We ran DFT (PBEsol) on Ru_{Ir} in intermetallic Zr5Ir3 [P63/mcm] (1 in every 12 substituted) and found that its D(E) averaged from about 0.4 eV below to about 0.4 eV above E_F is 0.841 states/eV per atom.